Calculated properties

Within r²SCAN, calcium at the iridium position (Ca_Ir) in IrSi in Pnma is found to have a QTAIM atomic charge q(Ca) of 1.25 e, a local magnetic moment on Ca of 0 μB, a defect relaxation volume of 13.5 Å^3, a minimum Ca-Si distance of 2.69 Å and a minimum Ca-Ir distance of 2.80 Å.
Within HSE06-D3(BJ)//r2SCAN+rVV10, the etch step COF2(g) → COF (on 1 La and 1 O) + F (on 3 La), with the surface's La-O formed (COF2 breaking its C-F bond) on bare hexagonal La2O3(0001) (1.20 nm² supercell) (remark: not checked against measurements; the path starts from an adduct; the saddle covers only a later part of the step; the saddle covers only part of the step) is found to have an Ea (reverse) of 0.70 eV.
An O atom (in a molecule with no bond to the surface; bonded to C and Pd; one of 4 alike) of intact adsorbed Pd(acac)2 on (101) surface of α-cristobalite SiO2 with a single-silanol density of 4.9 nm⁻² (coverage 0.61 × 10¹⁴ cm⁻²) was studied in r2SCAN+rVV10, where its d(O–C) equals 1.27 Å, its d(O–Pd) equals 1.97 Å and its height along the surface normal, measured from the adsorbate-free slab's topmost heavy atom equals 1.8 Å.
Within binary-encounter-Bethe (BEB) theory on G0W0 levels//ωB97X-D3(BJ), gaseous benzotriazole (remark: not checked against measurements) is found to have an electron-impact total ionization cross section (TICS) at 10 eV of 0.244 Å², an electron-impact total ionization cross section (TICS) at 12 eV of 1.04 Å², an electron-impact total ionization cross section (TICS) at 15 eV of 2.92 Å², an electron-impact total ionization cross section (TICS) at 20 eV of 6.58 Å², an electron-impact total ionization cross section (TICS) at 30 eV of 12.3 Å² and an electron-impact total ionization cross section (TICS) at 50 eV of 17.3 Å².
Within HSE06-D3//r2SCAN+rVV10, SiMe3(NMe2) adsorbed on GaN(0001), with three Cl for every four top Ga atoms (intact molecule, surface coverage 0.95 nm^-2) (remark: not checked against measurements; the gap nearly closes, so it's sensitive to the cell and method; the slab has an unscreened polarization field) is found to have an E_slab+ads − E_slab − E_ads,free of -0.57 eV.
Gold at the silicon position (Au_Si) in zincblende Si0.5Ge0.5 in F-43m (ordered compound, not a random alloy, M_tot(q = -1) = 0 μB, M_tot(q = -2) = 1 μB) was studied in HSE (remark: the spin is unsure; the same atoms are lower as another defect), where its (-/2-) level relative to the valence band maximum equals 0.97 eV and its (-/2-) level's depth below the conduction band minimum equals 0.12 eV.
Within optB88-vdW//rev-vdW-DF2, the reaction Ru(hfac)2(CO)2(g) + 6 N2O(g) → Ru(s) + 5 CF2O(g) + 7 CO(g) + 6 N2(g) + 2 HF(g) (hfac: hexafluoroacetylacetonate) (remark: this method missed its lab check, putting depositions too far uphill) is found to have an electronic reaction energy ΔEr of -6.84 eV, a free energy change of the reaction at 200 °C, 1 bar of each gas of -18.06 eV, a free energy change of the reaction at 300 °C, 1 bar of each gas of -20.17 eV and a free energy change of the reaction at 400 °C, 1 bar of each gas of -22.29 eV.
A surface W atom (bonded to H and 10 W, and to 2 C of the adsorbate; 0.1 Å above the adsorbate-free surface's top heavy atom) beside intact adsorbed (2,4-dimethylpentadienyl)(ethylcyclopentadienyl)ruthenium on bare W(110) (coverage 0.88 per nm²) was studied in r2SCAN ΔSCF on r2SCAN+rVV10 geometries (remark: its lab check passed, but had no case like this; partly dissociated, with a bond stretched by over 18%), where its W 4f7/2 binding energy (referenced to the Fermi level, calibrated to one measured line) equals 31.46 eV, its W 4f7/2 chemical shift referenced to the substrate's own W 4f7/2 line equals 0.07 eV, its initial-state W 4f7/2 chemical shift referenced to the substrate signal equals 0.25 eV and its core-hole screening contribution to the W 4f7/2 BE shift relative to the substrate signal equals -0.18 eV.
N-doped InAs (F-43m, 6.25% of As sites substituted, 1.1×10²¹ cm⁻³) (neutral dopants in a periodic supercell, lattice constants fixed at the undoped r2SCAN+rVV10 values, without SOC) was studied in r²SCAN (remark: not checked against measurements; the doped cell's gap is inverted; the doped cell is a semimetal), where its shift with doping of the lowest-lying state of the split conduction band minimum (CBM) equals -0.504 eV, its spectral weight of the lowest level of the split conduction band edge equals 84 %, its energy of the second-lowest split conduction-band-edge level in the doped crystal relative to the undoped edge equals 1.750 eV and its spectral weight of the second-lowest level formed by splitting of the conduction band edge Ec equals 10 %.
A freestanding (10-10) thin film (t = 1.19 nm) of Re in P63/mmc (10-atomic-layer slab, Re termination on both sides, each cut 0.80 Å above the adjacent layer, 300 K, current ∥ [0001]) was studied in PBEsol + non-self-consistent spin-orbit coupling on rescaled r2SCAN geometries (remark: not checked against measurements), where its width-normalised ballistic conductance for a chemical potential shift of -0.2 eV equals 13.4 G₀/nm, its width-normalised ballistic conductance for a chemical potential shift of -0.1 eV equals 13.2 G₀/nm, its width-normalised ballistic conductance for a chemical potential shift of +0.1 eV equals 12.3 G₀/nm and its width-normalised ballistic conductance for a chemical potential shift of +0.2 eV equals 11.4 G₀/nm.
Within rev-vdW-DF2, the reaction SiH3SiHSiH2* → SiH2SiH* + SiH3* on Co/Si-terminated CoSi2(110) (remark: this method missed its lab check; the saddle is mainly another motion than the bond's breaking) is found to have a transition-state energy relative to the adsorbed reactant of 0.06 eV.
plasma-free (thermal) ALD of Mo on Mo(111) (pulse order: CpMo(CO)2(π-allyl), O3, H2) (doses: 10 Pa for 2 s then 100 Pa for 10 s then 100 Pa for 10 s, with 5 s purges) was studied in a mean-field microkinetic model on optB88-vdW//rev-vdW-DF2 (worse than guessing on published processes) (remark: this model missed its lab check; the precursor already loosens a ligand as it lands; the model has no sink for the precursor's carbon, so any that stays limits growth; saturation is unsure, as dense layers rebuild the surface; no growth of Mo, with solid MoO2 favoured; that may be false, as this functional puts deposition too far uphill), where its net number of Mo atoms deposited per unit area per cycle at 100 °C equals 0.00 atoms/nm² and its net number of Mo atoms deposited per unit area per cycle at 200 °C equals 0.00 atoms/nm².
Within r²SCAN, hafnium interstitial migration in WN in Pm-3m is found to have a q_Bader(Hf) at the transition state of 1.92 e, a Hf magnetic moment at the saddle point of 0.01 μB, a transition-state relaxation volume of 16.7 Å^3 and a shortest Hf-N interatomic distance at the saddle point of 2.12 Å.
A C atom (bonded to 2 H and 2 C; one of 2 alike) of intact adsorbed butanal on (001)-oriented anatase TiO2 after surface hydroxylation (4.7 × 10¹⁴ terminal OH groups/cm²) (coverage 0.78 × 10¹⁴ cm⁻²) was studied in PBEsol ΔSCF on r2SCAN+rVV10 geometries (remark: the real surface's full reconstruction is left out; at best metastable, as a reacted form is lower; a bond of the surface opens), where its EB(C 1s) (adsorbate-free surface E_vac = 0, calibrated to one experimental line) equals 290.57 eV.
Within rev-vdW-DF2, Mg_5 cluster on monolayer MoTe2 (adsorption only, no surface reaction) (remark: the same calculation in r2SCAN+rVV10 missed its lab check) is found to have an E_upright/heaped − E_flat of 0.37 eV.
Within PBEsol on r2SCAN+rVV10 geometries, a shorted capacitor of polar (Pca21) Hf0.5Zr0.5O2 (001) between W(110) electrodes (8 cation planes thick, ordered alloy, bcc W strained to fit the film, abrupt single-domain model, polarization counted from cubic fluorite, with Zr in place of all the outermost cations at its top interface, polarized away from the top interface) (remark: not checked against measurements) is found to have an out-of-plane electric field E_film (negative if opposed to the polarization P) of 2.3 MV/cm.
Li on Al's site next to a vacancy of N in wurtzite AlN in P63mc (charge 0, spin 1/2, about Cs symmetry, nucleus: Al with 4 N at 1.88 to 1.91 Å, 3.0 Å from the atom with the most spin, mean of 2 alike) was studied in HSE, where its quadrupole coupling constant CQ(²⁷Al) equals -2.51 MHz, its quadrupolar asymmetry parameter ηQ equals 0.78, its integrated spin magnetization in the atom's Voronoi volume equals 0.003 electrons, its l = 0 projected spin population in the atom's PAW sphere equals 0.001 electrons and its p contribution to the site's PAW-sphere spin magnetisation equals 0.001 electrons.
Within BEEF-vdW on rev-vdW-DF2 geometries, an ordered monolayer of the phosphonic acid C6H7O3P (R-PO(OH)2 → RPO3* + H2, R = phenyl) on unmodified gold (111) (remark: this kind of calculation missed its lab check; without the herringbone reconstruction) is found to have an energetically most favorable coverage on a per-molecule basis (out of 3.43, 3.92 and 4.58) of 3.43 molecules/nm².
Within PBEsol on rescaled r2SCAN geometries, the substitutional-interstitial V-N pair (V on the Cu site) in Cu in Fm-3m (supercell with 108 lattice sites) (remark: not checked against measurements) is found to have a binding energy Eb in the most energetically favorable arrangement identified (positive values indicate attraction) of 1.580 eV.
the gas-phase dissociation WCl5(NMe3)⁻ → WCl4(NMe3) + Cl⁻ was studied in ωB97M-V//ωB97X-D3(BJ) (remark: not checked against measurements), where its ΔE of dissociation at 0 K equals 2.20 eV.
An O atom (bonded to 1 In and 2 Ga; 3.17 Å from the defect) at interstitial H (charge -1; as H on metal; nearest metals In at 1.9 Å, In at 1.9 Å, Ga at 2.6 Å, In at 3.2 Å and Ga at 3.3 Å) in amorphous In-Ga oxide (In:Ga = 2:1) was studied in r²SCAN (remark: not checked against measurements; a learned potential made the glass; usually not the lowest form at this charge; includes a lasting rearrangement of the glass; without the cell's charged background, about 0.2 eV higher per unit of positive charge; with the core hole its sign may differ), where its O 1s binding energy shift in the initial-state approximation, relative to the O mean in the pristine film equals -0.46 eV and its initial-state contribution to the O 1s binding energy shift, referenced to the same atom with no defect present equals 0.12 eV.
Within DD-PBE0 on HSE06 geometries, a pair made of a zinc-site vacancy and tungsten at the indium position (V_Zn–W_In) in InGaZnO4 in P2/m (Ga and Zn ordered in rows, charge 0, spin 1/2, on the In site with 6 O at a mean 2.19 Å, about C1 symmetry, nucleus: W with 7 O at 1.87 to 2.60 Å, part of the defect and with the most spin) (remark: transition-metal guests' couplings missed their lab check; sensitive to the k-mesh; the orbital term is left out, and may be large; the isotropic part lacks core polarization) is found to have an anisotropic ¹⁸³W hyperfine coupling constant b (A∥ = a + 2b) of -33.8 MHz.
Within HSE06-D3(BJ)//r2SCAN+rVV10, the reaction GaCl3(g) + H* → GaCl2* + HCl(g) (exchange with a surface group; the two bonds swap partners) at a surface Ge atom on H-covered Ge(110) (1.36 nm² cell) (remark: not checked against measurements) is found to have a surface reaction barrier from the adsorbed reactant, E_act of 1.37 eV, an apparent barrier referenced to separated reactants of 0.55 eV, an energy barrier of the reverse surface reaction, from adsorbed products of 0.93 eV and an Ea,overall incl. desorption (largest energy increase from any state to a later one) of 1.37 eV.
Within ωB97M-V/SMD//B3LYP-D4, the Si-N cleavage reaction in silicon nitride wet etching by aqueous OH⁻ (model cluster Si(OH)3-NHSi(NH2)3) (associative pathway, 3 additional explicit waters, etchant concentration 1 mol/L) (remark: this method missed its lab check; ωB97M-V's Si-N barriers are far below those from measured etch rates) is found to have a gas-phase electronic component of the free-energy barrier at 25 °C of -103.0 kJ mol⁻¹, a continuum solvation contribution to the Gibbs energy of activation at 25 °C of 79.5 kJ mol⁻¹, a contribution of the zero-point energy change to the free energy of activation at 25 °C of 15.4 kJ mol⁻¹, a thermal correction to ΔH‡ at 25 °C (ZPE not included) of -7.1 kJ mol⁻¹ and an entropy term (-TΔS) of the free energy barrier at 25 °C of 70.2 kJ mol⁻¹.